- orthorhombic Al2Ba3Sn6SrZn8 in Fmm2: r²SCAN theoretical band gap 0.00 eV
- At2BrCl5 in Cm: HSE06+D3(BJ) (remark: doubtful: it relaxed to a cell whose proportions differ from the given one's by over 8%) theoretical band gap 2.32 eV
- orthorhombic Ge5Sn in Cmc21, (110) slab, H-terminated 12.3 Å slab: TM theoretical band gap 0.84 eV
- ZnVO3 in P-1, (001) surface, 15.0 Å film: r2SCAN+rVV10 theoretical band gap 0.85 eV